Calculated properties

formula  symmetry  system  theory  remark  result
bct Sn  I4/mmm, tetragonal  biaxially strained by -2.4% in the (110) plane  LAK  doubtful  energy difference ΔE with respect to the unstrained lattice 3.167 meV/atom
cubic diamond (C)  -  +3% biaxial (001) strain at constant perpendicular cell length  DFT-LDA  -  energy difference ΔE with respect to the unstrained lattice 36.50 meV/atom; direction-averaged in-plane stress σ<sub>ip</sub> (positive for tension) 33.29 GPa
ordered Sn<sub>0.25</sub>Si<sub>0.25</sub>Ge<sub>0.5</sub>  P3m1, trigonal  biaxially strained by +2% in the (0001) plane  GFN1-xTB (tight binding)  -  energy difference ΔE with respect to the unstrained lattice 7.486 meV/atom; direction-averaged in-plane stress σ<sub>ip</sub> (positive for tension) 2.296 GPa
Co<sub>3</sub>NiSi<sub>4</sub>  P2<sub>1</sub>, monoclinic  biaxially strained by +1.5% in the (100) plane  DFT (PBE)  -  energy difference ΔE with respect to the unstrained lattice 5.174 meV/atom; direction-averaged in-plane stress σ<sub>ip</sub> (positive for tension) 5.058 GPa
ordered PbS<sub>0.5</sub>Se<sub>0.5</sub>  P4/mmm, tetragonal  +3% uniaxial deformation along [001]  TPSS  -  energy difference ΔE with respect to the unstrained lattice 9.001 meV/atom; applied uniaxial stress (σ > 0 for tension) 3.210 GPa
AgInSe<sub>2</sub>  P4/nmm, tetragonal  biaxially strained by +1.5% in the (001) plane  DFT (PBEsol)  doubtful  energy difference ΔE with respect to the unstrained lattice 2.242 meV/atom
AlNbO<sub>4</sub>  Pbcn, orthorhombic  biaxially strained by -2.4% in the (001) plane  DFT (PBEsol)  -  energy difference ΔE with respect to the unstrained lattice 15.24 meV/atom; direction-averaged in-plane stress σ<sub>ip</sub> (positive for tension) -10.40 GPa
CaH<sub>2</sub>O<sub>2</sub>  -  ultrathin sheet, both in-plane lattice constants changed by +1.5%  DFT (PBEsol)  -  energy difference ΔE with respect to the unstrained lattice 1.986 meV/atom; average in-plane stress σ<sub>2D</sub> (+ tensile, − compressive) 0.912 N/m
TiWSi<sub>4</sub>  Amm2, orthorhombic  biaxially strained by -0.8% in the (001) plane  SevenNet-0 (machine-learned potential)  -  energy difference ΔE with respect to the unstrained lattice 1.160 meV/atom; direction-averaged in-plane stress σ<sub>ip</sub> (positive for tension) -1.665 GPa
ordered In<sub>0.75</sub>Ga<sub>0.25</sub>N  Cm, monoclinic  +2.4% biaxial (100) strain at constant perpendicular cell length  DFT (PBEsol)  doubtful  energy difference ΔE with respect to the unstrained lattice 16.06 meV/atom
InGa3Al2P2As4  P1  -2% uniaxial strain along [100]  GFN1-xTB (tight binding)  -  energy difference ΔE with respect to the unstrained lattice 2.391 meV/atom; applied uniaxial stress (σ > 0 for tension) -1.637 GPa
cubic SnTe  -  +0.8% uniaxial deformation along [110]  vdW-DF-cx  -  energy difference ΔE with respect to the unstrained lattice 0.285 meV/atom; applied uniaxial stress (σ > 0 for tension) 0.317 GPa
CuAlTe<sub>2</sub>  P3m1, trigonal  biaxially strained by -2% in the (0001) plane  DFT (PBE)  -  energy difference ΔE with respect to the unstrained lattice 6.867 meV/atom; direction-averaged in-plane stress σ<sub>ip</sub> (positive for tension) -2.071 GPa
LaYTa<sub>2</sub>O<sub>8</sub>  P2, monoclinic  +2% biaxial (010) strain at constant perpendicular cell length  MACE-MPA-0 (machine-learned potential)  -  energy difference ΔE with respect to the unstrained lattice 12.18 meV/atom; direction-averaged in-plane stress σ<sub>ip</sub> (positive for tension) 6.949 GPa
WZ InAs  -  biaxially strained by +1.5% in the (0001) plane  DFT-LDA  -  energy difference ΔE with respect to the unstrained lattice 4.465 meV/atom; direction-averaged in-plane stress σ<sub>ip</sub> (positive for tension) 1.750 GPa
BaPt<sub>5</sub>  P6/mmm, hexagonal  biaxially strained by +1% in the (11-20) plane  PET-MAD-S 1.6 (machine-learned potential)  -  energy difference ΔE with respect to the unstrained lattice 3.171 meV/atom; direction-averaged in-plane stress σ<sub>ip</sub> (positive for tension) 2.628 GPa
LuNiFeO4  R3m  +3.6% biaxial strain in the (0001) plane  PET-OMat-S (machine-learned potential)  -  energy difference ΔE with respect to the unstrained lattice 21.69 meV/atom; direction-averaged in-plane stress σ<sub>ip</sub> (positive for tension) 7.346 GPa
Sb4Se3Te3  Pm  -3% uniaxial strain along [100]  PBE+D3(BJ)  -  energy difference ΔE with respect to the unstrained lattice 3.082 meV/atom; applied uniaxial stress (σ > 0 for tension) -1.100 GPa
ordered Sn<sub>0.125</sub>Ge<sub>0.875</sub>  Pmm2, orthorhombic  biaxially strained by +1.6% in the (001) plane  GFN1-xTB (tight binding)  -  energy difference ΔE with respect to the unstrained lattice 4.397 meV/atom; direction-averaged in-plane stress σ<sub>ip</sub> (positive for tension) 1.778 GPa
24R-SiC  -  biaxially strained by +1.2% in the (0001) plane  Tersoff (force field)  -  energy difference ΔE with respect to the unstrained lattice 5.110 meV/atom; direction-averaged in-plane stress σ<sub>ip</sub> (positive for tension) 6.826 GPa
ZnO  P42/mnm  -0.75% uniaxial strain along [100]  DFT (PBEsol)  -  energy difference ΔE with respect to the unstrained lattice 0.168 meV/atom; applied uniaxial stress (σ > 0 for tension) -0.488 GPa
cinnabar-type CdTe  P3<sub>1</sub>21, trigonal  biaxially strained by +1.5% in the (0001) plane  MACE-MPA-0 (machine-learned potential)  -  energy difference ΔE with respect to the unstrained lattice 2.256 meV/atom; direction-averaged in-plane stress σ<sub>ip</sub> (positive for tension) 0.736 GPa
ordered AlP<sub>0.5</sub>As<sub>0.5</sub>  P-4m2, tetragonal  sheared by +3.6% between the [100] and [001] axes  GFN1-xTB (tight binding)  -  energy difference ΔE with respect to the unstrained lattice 3.771 meV/atom; shearing stress 1.562 GPa
zinc-blende AlAs  F-43m  +1% biaxial strain in the (111) plane  PET-MAD-S 1.6 (machine-learned potential)  -  energy difference ΔE with respect to the unstrained lattice 2.282 meV/atom; direction-averaged in-plane stress σ<sub>ip</sub> (positive for tension) 1.541 GPa
ordered Ga<sub>0.75</sub>Al<sub>0.25</sub>Sb  P3m1, trigonal  sheared by +0.75% between the [1-100] and [11-20] axes  DFT (PBEsol)  -  energy difference ΔE with respect to the unstrained lattice 0.277 meV/atom; shearing stress 0.231 GPa
RuNiGe<sub>2</sub>  P2<sub>1</sub>/m, monoclinic  biaxially strained by -2.4% in the (001) plane  PET-MAD-S 1.6 (machine-learned potential)  -  energy difference ΔE with respect to the unstrained lattice 12.38 meV/atom; direction-averaged in-plane stress σ<sub>ip</sub> (positive for tension) -5.986 GPa
Si<sub>6</sub>CGe<sub>5</sub>  P3m1, trigonal  +1.6% biaxial (0001) strain at constant perpendicular cell length  PET-OMat-S (machine-learned potential)  -  energy difference ΔE with respect to the unstrained lattice 5.868 meV/atom; direction-averaged in-plane stress σ<sub>ip</sub> (positive for tension) 2.862 GPa
ordered Ta<sub>1.5</sub>Nb<sub>0.5</sub>O<sub>5</sub>  Amm2, orthorhombic  biaxially strained by +0.8% in the (001) plane  SevenNet-l3i5 (machine-learned potential)  -  energy difference ΔE with respect to the unstrained lattice 1.189 meV/atom; direction-averaged in-plane stress σ<sub>ip</sub> (positive for tension) 1.328 GPa
InGaSSe  P-6m2, hexagonal  biaxially strained by +2% in the (0001) plane  PBE+D3(BJ)  -  energy difference ΔE with respect to the unstrained lattice 5.629 meV/atom; direction-averaged in-plane stress σ<sub>ip</sub> (positive for tension) 1.819 GPa
Hf2SnSiO8  I-4m2  +2% biaxial strain in the (001) plane  SevenNet-l3i5 (machine-learned potential)  -  energy difference ΔE with respect to the unstrained lattice 9.792 meV/atom; direction-averaged in-plane stress σ<sub>ip</sub> (positive for tension) 6.200 GPa
GeSi4  R3m  +1% uniaxial strain along [0001]  Tersoff (force field)  -  energy difference ΔE with respect to the unstrained lattice 1.052 meV/atom; applied uniaxial stress (σ > 0 for tension) 1.643 GPa
BiSbSe<sub>2</sub>Te  -  ultrathin sheet, uniaxial strain of +1% parallel to the shortest primitive vector  PET-MAD-S 1.6+D3(BJ) (machine-learned potential)  -  energy difference ΔE with respect to the unstrained lattice 0.532 meV/atom; 2D uniaxial stress σ (positive in tension) 0.555 N/m